Simulation summary

Calculations on AlCu5Pt4 in P-1 with r2SCAN+SOC yield a density of states within about 0.2 eV of the Fermi level of 0.335 states/eV per atom.
Calculations on MnNb8 in I4/mmm with PBEsol yield a density of states within about 0.2 eV of the Fermi level of 1.147 states/eV per atom.
Calculations on Fe2Ir in C2/m with HISS yield a density of states within about 0.2 eV of the Fermi level of 0.277 states/eV per atom, a spin polarisation near the Fermi level of -21.18 % and a largest spin moment on one atom of 3.338 μB.
With r²SCAN, we obtain for the (100) surface of CaMgGa2Al in I-4m2 (6.4 Å film) a density of states within about 0.2 eV of the Fermi level of 0.630 states/eV per atom.
Calculations on the (010) surface of CaMg5Cu2 in Immm (4.1 Å film) with r2SCAN+rVV10 (remark: doubtful) yield a density of states within about 0.2 eV of the Fermi level of 0.766 states/eV per atom.
With r2SCAN+D3(BJ), we obtain for a free-standing 2D crystal of Sc2PTe2 in R-3m (3L) a density of states within about 0.2 eV of the Fermi level of 0.464 states/eV per atom.
Calculations on Ti4SiC2As (11-20) in P-6m2 (7.7-Å-thick slab) with PBEsol yield a density of states within about 0.2 eV of the Fermi level of 0.480 states/eV per atom.
Calculations on a free-standing 2D crystal of Ti3Te2 in I4/mmm (2L) with vdW-DF-cx yield a density of states within about 0.2 eV of the Fermi level of 0.845 states/eV per atom.
With PBEsol, we obtain for ZnNiY2 (110) in Fm-3m (4.8-Å-thick slab) a density of states within about 0.2 eV of the Fermi level of 1.159 states/eV per atom.
With r²SCAN, we obtain for a slab model of the (100) surface of Pd2ThGe2 (film thickness ~8 Å) a density of states within about 0.2 eV of the Fermi level of 0.703 states/eV per atom.
Calculations on Cu5Ag2 in I4/mmm with BLYP yield a density of states within about 0.2 eV of the Fermi level of 0.280 states/eV per atom.
Calculations on the (101) surface of ZrRh5Al4 in P4/mmm (8.7 Å film) with r2SCAN+SOC yield a density of states within about 0.2 eV of the Fermi level of 0.410 states/eV per atom.